## Al2PtNi (space group P4/mmm), +0.8% strain applied along the [001] axis
r2SCAN results
remark: without LO-TO splitting
ω_max(Γ): 344 cm-1